Simulation summary

Q: What does r2SCAN give for F on O's site in amorphous In-Ga-Zn oxide (In:Ga:Zn = 1:2:1) (at an O site originally bonded to Ga at 1.83 Å, Zn at 1.91 Å, Ga at 1.97 Å, Fermi level at the conduction band minimum, against ½F2 and ½O2) (remark: a learned potential made the glass; not checked against measurements; one site in one model; may include the glass's own relaxation)?
A: The formation energy at charge +1 is -0.67 eV.